Simulation summary

compound & symmetry & theory & in-plane strain for the best simple symmetry-conserving match to the nickel (111) substrate [%] \\
\hline
LiSrFeAs$_{2}$ & P3m1 & r2SCAN & 1.1 \\